Calculated properties

We ran TASK on YAsO3 (space group R3m) and found that its electron effective mass m* is 1.10 mₑ.
We ran rMS-RPBEl on ordered Cd0.125Zn0.875S0.875Se0.125 (space group No. 156) and found that its electron effective mass m* is 0.19 mₑ.
When CsFr2H3 (space group No. 139) is calculated with TASK, the electron effective mass m* is 0.47 mₑ.
When ZnPbMg2Se4 (space group No. 121) is calculated with GLLB-SC, the electron effective mass m* is 0.60 mₑ.
When silver metagermanate (Ag2GeO3) (space group No. 9) is calculated with GGA-PBEsol, the electron effective mass m* is 0.52 mₑ.
We ran WC on Al2CdGeSbAs3 (space group No. 8) and found that its electron effective mass m* is 0.05 mₑ.
We ran TPSS on Al2CuSe3Cl (space group No. 8) and found that its electron effective mass m* is 0.21 mₑ.
We ran LDA on AuCs3I2 (space group No. 139) and found that its electron effective mass m* is 0.50 mₑ.
When B2NP (space group No. 31) is calculated with OFR2, the electron effective mass m* is 0.64 mₑ.
When Na4Cd2S2TeSe (space group Cm) is calculated with LDA, the electron effective mass m* is 0.11 mₑ.
When SnIn2SrO6 (space group No. 146) is calculated with GGA-PBEsol, the electron effective mass m* is 0.22 mₑ.
We ran r²SCAN on HfLa2MgO6 (space group No. 148) and found that its electron effective mass m* is 2.43 mₑ.
We ran HSE06 on SnCr2CoO6 (space group No. 146) (remark: doubtful) and found that its electron effective mass m* is 1.52 mₑ.
We ran WC on MgZn4Se4Te (space group Imm2) and found that its electron effective mass m* is 0.10 mₑ.
We ran GGA-PBEsol on HfLa2SrO6 (space group No. 146) and found that its electron effective mass m* is 0.57 mₑ.
We ran r²SCAN on ZnSc6GeN8 (space group No. 111) and found that its electron effective mass m* is 0.45 mₑ.
When ordered Na0.25Li0.75Cl0.75Br0.25 (space group No. 221) is calculated with LDA, the electron effective mass m* is 0.39 mₑ.
We ran HSE06 on GaIn5As2P4 (space group No. 5) and found that its electron effective mass m* is 0.07 mₑ.
We ran r²SCAN on PbSn5S2Se2Te2 (space group No. 38) (remark: doubtful: the gap is so narrow that the bands may be inverted) and found that its electron effective mass m* is 0.18 mₑ.
We ran GGA-PBEsol on AuGdF6 (space group No. 148) (remark: doubtful) and found that its electron effective mass m* is 0.91 mₑ.
When RbSrAs (space group P4/nmm) is calculated with r²SCAN, the electron effective mass m* is 0.25 mₑ.
When ZrHfGeS6 (space group P3m1) is calculated with r²SCAN+rVV10, the electron effective mass m* is 0.50 mₑ.
When Sb3O4I (space group No. 123) is calculated with LDA, the electron effective mass m* is 0.19 mₑ.
We ran mBEEF on ordered Ba3Mo0.5W0.5O6 (space group No. 148) and found that its electron effective mass m* is 1.83 mₑ.